Computed values

With r2SCAN-D4//ωB97X-D3(BJ), we obtain for the gas-phase ion-pair formation e⁻ + Rh(acac)(chd) → Rh(acac)⁻ + chd⁺ + e⁻ (acac: acetylacetonato, chd: 1,3-cyclohexadiene) (remark: not checked against measurements; the double hybrid and the other functionals disagree; a ground state's spin is unsure) a thermodynamic threshold energy at 0 K of 10.45 eV.
Calculations on a C substitutional on O paired with a C substitutional on O in hafnium zirconate (HfZrO$_{4}$) (space group No. 7) (polar orthorhombic phase, Hf and Zr in alternate (001) planes, charge +2, at a 3-fold site of O, C1 symmetry) with r2SCAN yield a C–C bond length at the defect of 1.250 Å and a net integrated spin magnetization of 0 μ_B.
With ωB97M-V//ωB97X-D3(BJ), we obtain for dissociative electron attachment to gas-phase SbS producing Sb⁻ and S (remark: not checked against measurements) a thermodynamic threshold energy at 0 K of 2.54 eV.
Calculations on an O atom (of a hydroxyl; neighbours In at 2.18 Å (which has 6 O), In at 2.19 Å (6 O), In at 2.27 Å (5 O); H at 0.984 Å; 0.98 Å from the defect) at interstitial H (charge +1; as a hydroxyl; nearest metals In at 2.3 Å, In at 2.5 Å, In at 2.6 Å, Ga at 2.6 Å and In at 3.2 Å) in amorphous multicomponent oxide with In, Ga and Zn cations in a mole ratio of 5:1:3 with r2SCAN with half a core hole (remark: such values missed their lab check; a learned potential made the glass) yield an O K-edge NEXAFS onset shift referenced to the same atom without the defect of 2.41 eV and an O K-edge absorption centroid shift relative to the same atom without the defect of 1.43 eV.
Calculations on an O atom (neighbours Ga at 1.86 Å (which has 4 O), Zn at 1.93 Å (4 O), In at 2.11 Å (5 O)) in amorphous form of InGaZnO$_{4}$ (defect-free, quenched sample 8, 1 eV broadening, energy scale calibrated to ZnO's measured peak) with r2SCAN with half a core hole (remark: not checked against measurements; a learned potential made the glass) yield an O K-edge XANES peak height (absolute cross section, peak 1 of 3) of 0.77 Mb, a X-ray absorption cross-section σ at the 2nd of 3 O K-edge peaks of 0.95 Mb and a maximum cross-section of the 3rd of 3 peaks in the O K-edge absorption spectrum of 0.66 Mb.
Calculations on an O atom (bonded to 3 Ga; 2.61 Å from the defect) at an O vacancy holding one H (charge -1; as H on metal; the missing O was bonded to 2 Ga and 1 Zn; nearest metals Ga at 1.2 Å, Ga at 1.8 Å, Zn at 2.5 Å, Ga at 3.3 Å and Ga at 3.3 Å) in amorphous Ga-Zn-O with Ga:Zn = 5:1 with r2SCAN (remark: such values missed their lab check; a learned potential made the glass; metals trap two of the electrons, and in HSE06 such forms are almost never as stable as charge +1) yield a ¹⁷O quadrupole coupling C_Q (eQV_zz/h) of 5.12 MHz and a quadrupole asymmetry parameter η of 0.52.
With r2SCAN+rVV10//rev-vdW-DF2, we obtain for the reaction acac* + HI* → Hacac* + I* on Mo(110) (Hacac: acetylacetone (enol), acac: acetylacetonate) (remark: not checked against measurements) a reaction energy with each species adsorbed separately of -1.38 eV.
Calculations on the Al vacancy on Al-terminated D513 Ni2Al3(10-10) (ideal cut, lowest-energy termination) with r2SCAN (remark: not checked against measurements) yield an effective energy of formation at 300 °C with respect to the bulk stoichiometric crystal of 0.89 eV.
Calculations on Hg$_{2}$Mg (space group No. 139) with RPBE yield a lattice parameter a of 3.995 Å and a length of lattice vector c of 9.051 Å. As measured, it has a = 3.838, c = 8.799 Å (MoSi2 type).
Calculations on the reaction Ru(chd)* → Ru* + chd* on Ru(10-15) (chd: 1,3-cyclohexadiene) with r2SCAN+rVV10//rev-vdW-DF2 (remark: this method puts whole depositions too far uphill) yield a reaction energy with each species adsorbed separately of 0.07 eV.
Calculations on interstitial C in wurtzite AlN (space group P63mc) (net spin 2 μB at charge 0 and 1 μB at charge -1, in a metastable form at charge 0) with HISS (remark: the spin is unsure) yield a ΔQ (0/-1) of 1.90 amu^½ Å and a largest single-atom relaxation between charge states 0 and -1 of 0.28 Å.
Calculations on rutile-phase TiO$_{2}$ with 1 substitutional Ge on the Ti sublattice per 8-formula-unit supercell ((110) film clamped to the lattice of IrO2, space group Cm, the ideal rutile cell's axes a ≤ b, single domain at 0 K and fixed strain) with LDA (remark: the same calculation in r2SCAN+rVV10 missed its lab check; for one orientation of the dopants; the cell is polar, so this may be a frozen ferroelectric's response; undoped rutile TiO2 comes out much too soft) yield a mean zero-frequency dielectric permittivity ε(0) of 129, a static out-of-plane permittivity of 108, a static relative permittivity along the a axis of 119, a zero-frequency dielectric constant for E ∥ b of 119 and a total (ionic + electronic) dielectric constant in the c direction of 149.